Calculated properties

We ran r²SCAN on tetragonal Al2 V2 Zr1 (P4/mbm, no. 127) and found that its average DOS within approximately ±0.2 eV of the Fermi level is 0.842 states/eV per atom. When hexagonal As1 Mo1 (P-6m2, no. 187) ([0001] axis strained uniaxially by -2%) is calculated with HSEsol+SOC, the average DOS within approximately ±0.2 eV of the Fermi level is 0.360 states/eV per atom and the mean magnitude of the group velocity on the Fermi surface is 6.476 10⁵ m/s.